| crystal | symmetry | case | theory | remark | result |
|---|---|---|---|---|---|
| trigonal LiZr3Te6 | P-31m, No. 162 | - | optB86b-vdW | - | mean surface energy of the equilibrium shape 0.47 J/m²; share of the equilibrium shape on its main form of face 33 %; flatness of the equilibrium shape 1.84; elongation of the equilibrium shape 1; sphericity of the equilibrium shape 0.86; formation energy of a 5 nm particle -0.832 eV per atom |
| monoclinic Fe6Ga | C2/m, No. 12 | - | r2SCAN | - | mean surface energy of the equilibrium shape 2.29 J/m²; flatness of the equilibrium shape 1.01; elongation of the equilibrium shape 1.013; sphericity of the equilibrium shape 0.96; formation energy of a 5 nm particle 0.137 eV per atom |
| orthorhombic MgGa2SiN4 | Pmn2_1, No. 31 | - | r2SCAN | - | mean surface energy of the equilibrium shape 2.08 J/m²; share of the equilibrium shape on its main form of face 40 %; flatness of the equilibrium shape 1.011; formation energy of a 5 nm particle -0.808 eV per atom |
| tetragonal ScRhZn | I4mm, No. 107 | - | r2SCAN | - | mean surface energy of the equilibrium shape 1.46 J/m²; share of the equilibrium shape on its main form of face 33 %; flatness of the equilibrium shape 1.041; elongation of the equilibrium shape 1; sphericity of the equilibrium shape 0.95; formation energy of a 5 nm particle -0.513 eV per atom |
| Tl3LaO6 | Ia-3 | - | r2SCAN | - | mean surface energy of the equilibrium shape 0.57 J/m²; share of the equilibrium shape on its main form of face 100 %; flatness of the equilibrium shape 1; elongation of the equilibrium shape 1; formation energy of a 5 nm particle -1.367 eV per atom |
| tetragonal ZrGe2O6 | P4_2/mnm, No. 136 | - | r2SCAN | - | mean surface energy of the equilibrium shape 0.60 J/m²; share of the equilibrium shape on its main form of face 97 %; flatness of the equilibrium shape 1; elongation of the equilibrium shape 1.3; sphericity of the equilibrium shape 0.85; formation energy of a 5 nm particle -2.293 eV per atom |
| tetragonal Na2NiH4 | I4/mmm, No. 139 | - | r2SCAN | - | mean surface energy of the equilibrium shape 0.25 J/m²; share of the equilibrium shape on its main form of face 100 %; flatness of the equilibrium shape 1.14; elongation of the equilibrium shape 1; sphericity of the equilibrium shape 0.84; formation energy of a 5 nm particle -0.203 eV per atom |
| rhombohedral La4As3S | R-3m, No. 166 | - | r2SCAN+rVV10 | - | mean surface energy of the equilibrium shape 0.78 J/m²; share of the equilibrium shape on its main form of face 100 %; flatness of the equilibrium shape 1.009; elongation of the equilibrium shape 1; sphericity of the equilibrium shape 0.81; formation energy of a 5 nm particle -1.807 eV per atom |
| orthorhombic La2ZnO4 | Cmce, No. 64 | - | r2SCAN+rVV10 | - | mean surface energy of the equilibrium shape 1.17 J/m²; share of the equilibrium shape on its main form of face 31 %; flatness of the equilibrium shape 1.05; elongation of the equilibrium shape 1.14; sphericity of the equilibrium shape 0.951; formation energy of a 5 nm particle -2.975 eV per atom |
| cubic LaY3O6 | Ia-3, No. 206 | - | PBEsol | - | mean surface energy of the equilibrium shape 0.88 J/m²; share of the equilibrium shape on its main form of face 100 %; flatness of the equilibrium shape 1; elongation of the equilibrium shape 1; sphericity of the equilibrium shape 0.85; formation energy of a 5 nm particle -3.465 eV per atom |
| Ti2Mn3Ge | R-3m | - | r2SCAN | - | mean surface energy of the equilibrium shape 1.76 J/m²; flatness of the equilibrium shape 1; elongation of the equilibrium shape 1.08; sphericity of the equilibrium shape 0.96; formation energy of a 5 nm particle -0.076 eV per atom |
| hexagonal HfZr | P-6m2, No. 187 | - | r2SCAN | - | mean surface energy of the equilibrium shape 1.98 J/m²; share of the equilibrium shape on its main form of face 29 %; flatness of the equilibrium shape 1.068; elongation of the equilibrium shape 1; sphericity of the equilibrium shape 0.97; formation energy of a 5 nm particle 0.331 eV per atom |
| α-BaCu2Se2 | - | - | r2SCAN+rVV10 | - | mean surface energy of the equilibrium shape 0.698 J/m²; share of the equilibrium shape on its main form of face 28 %; flatness of the equilibrium shape 1.08; elongation of the equilibrium shape 1.07; sphericity of the equilibrium shape 0.94; formation energy of a 5 nm particle -0.944 eV per atom |
| quadruple perovskite LaCu3Ru4O12 | - | - | PBEsol | with most of the surface rearranged | mean surface energy of the equilibrium shape 1.389 J/m²; flatness of the equilibrium shape 1; elongation of the equilibrium shape 1; sphericity of the equilibrium shape 0.96; formation energy of a 5 nm particle -1.125 eV per atom |
| SrPd5 | P6/mmm | - | PBEsol | - | mean surface energy of the equilibrium shape 1.491 J/m²; share of the equilibrium shape on its main form of face 29 %; flatness of the equilibrium shape 1; elongation of the equilibrium shape 1.14; sphericity of the equilibrium shape 0.98; formation energy of a 5 nm particle -0.137 eV per atom |
| monoclinic Cu2GeTeS2 | Cc, No. 9 | - | r2SCAN+rVV10 | - | mean surface energy of the equilibrium shape 0.48 J/m²; share of the equilibrium shape on its main form of face 24 %; flatness of the equilibrium shape 1.084; elongation of the equilibrium shape 1.04; sphericity of the equilibrium shape 0.93; formation energy of a 5 nm particle -0.179 eV per atom |
| tetragonal TaNb4W4 | I4/mmm, No. 139 | - | r2SCAN | - | mean surface energy of the equilibrium shape 2.89 J/m²; flatness of the equilibrium shape 1.1; elongation of the equilibrium shape 1; formation energy of a 5 nm particle 0.341 eV per atom |
| Pa2Ir6B | Fm-3m | - | PBEsol | - | mean surface energy of the equilibrium shape 2.304 J/m²; share of the equilibrium shape on its main form of face 49 %; flatness of the equilibrium shape 1; elongation of the equilibrium shape 1; sphericity of the equilibrium shape 0.97; formation energy of a 5 nm particle -0.499 eV per atom |
| cubic ZnSc2O4 | Fd-3m, No. 227 | - | LDA | - | mean surface energy of the equilibrium shape 1.46 J/m²; share of the equilibrium shape on its main form of face 45 %; flatness of the equilibrium shape 1; elongation of the equilibrium shape 1; sphericity of the equilibrium shape 0.943; formation energy of a 5 nm particle -3.109 eV per atom |
| orthorhombic Y3N2 | Fddd, No. 70 | - | r2SCAN+D4 | - | mean surface energy of the equilibrium shape 1.20 J/m²; share of the equilibrium shape on its main form of face 57 %; flatness of the equilibrium shape 1.01; elongation of the equilibrium shape 1.01; formation energy of a 5 nm particle -1.375 eV per atom |
| monoclinic indium niobate (InNbO4) | P2/c, No. 13 | face: (1 0 0) | r2SCAN+rVV10 | - | mean surface energy of the equilibrium shape 1.311 J/m²; share of the equilibrium shape on its main form of face 34 %; flatness of the equilibrium shape 1.15; elongation of the equilibrium shape 1.24; sphericity of the equilibrium shape 0.92; formation energy of a 5 nm particle -2.435 eV per atom |
| orthorhombic Cs4TlBi3 | Pmm2, No. 25 | - | r2SCAN | - | mean surface energy of the equilibrium shape 0.15 J/m²; share of the equilibrium shape on its main form of face 50 %; flatness of the equilibrium shape 2.235; elongation of the equilibrium shape 1.06; formation energy of a 5 nm particle -0.388 eV per atom |
| tetragonal CuHg2GaSe4 | I-42m, No. 121 | - | PBEsol | - | mean surface energy of the equilibrium shape 0.291 J/m²; share of the equilibrium shape on its main form of face 34 %; flatness of the equilibrium shape 1.15; elongation of the equilibrium shape 1; sphericity of the equilibrium shape 0.93; formation energy of a 5 nm particle -0.259 eV per atom |
| rhombohedral Sc4Bi3Se | R-3m, No. 166 | - | r2SCAN | - | mean surface energy of the equilibrium shape 0.49 J/m²; share of the equilibrium shape on its main form of face 97 %; flatness of the equilibrium shape 1; elongation of the equilibrium shape 1; sphericity of the equilibrium shape 0.81; formation energy of a 5 nm particle -0.943 eV per atom |
| tetragonal Ta4N5 | I4/m, No. 87 | face: (1 1 0) | r2SCAN | - | mean surface energy of the equilibrium shape 1.60 J/m²; share of the equilibrium shape on its main form of face 60.5 %; flatness of the equilibrium shape 1.02; elongation of the equilibrium shape 1; sphericity of the equilibrium shape 0.83; formation energy of a 5 nm particle -1.108 eV per atom |
| orthorhombic CuMg2GaS4 | Pmn2_1, No. 31 | - | r2SCAN+rVV10 | - | mean surface energy of the equilibrium shape 0.713 J/m² |
| tetragonal Fe4Ni5 | I4/mmm, No. 139 | - | r2SCAN | - | mean surface energy of the equilibrium shape 2.424 J/m²; flatness of the equilibrium shape 1.04; elongation of the equilibrium shape 1; sphericity of the equilibrium shape 0.95; formation energy of a 5 nm particle 0.119 eV per atom |
| orthorhombic Sc3CO2 | Immm, No. 71 | - | r2SCAN | - | mean surface energy of the equilibrium shape 1.37 J/m²; flatness of the equilibrium shape 1.08; elongation of the equilibrium shape 1.01; sphericity of the equilibrium shape 0.83; formation energy of a 5 nm particle -2.416 eV per atom |
| Ti4MoCo | P3m1 | - | r2SCAN | - | mean surface energy of the equilibrium shape 2.146 J/m²; flatness of the equilibrium shape 1; elongation of the equilibrium shape 1.03; sphericity of the equilibrium shape 0.97; formation energy of a 5 nm particle 0.154 eV per atom |
| rhombohedral Ba3Ru2O9 | R-3m, No. 166 | - | r2SCAN | - | mean surface energy of the equilibrium shape 0.46 J/m²; share of the equilibrium shape on its main form of face 72 %; flatness of the equilibrium shape 1.375; elongation of the equilibrium shape 1; sphericity of the equilibrium shape 0.87; formation energy of a 5 nm particle -1.966 eV per atom |
| monoclinic Mg2In6Sn | C2/m, No. 12 | - | r2SCAN+rVV10 | - | mean surface energy of the equilibrium shape 0.56 J/m²; flatness of the equilibrium shape 1.04; elongation of the equilibrium shape 1.02; sphericity of the equilibrium shape 0.94; formation energy of a 5 nm particle 0.072 eV per atom |
| tetragonal HfTaGe | I4/mmm, No. 139 | - | r2SCAN+rVV10 | - | mean surface energy of the equilibrium shape 2.40 J/m²; flatness of the equilibrium shape 1.08; elongation of the equilibrium shape 1; sphericity of the equilibrium shape 0.94; formation energy of a 5 nm particle -0.306 eV per atom |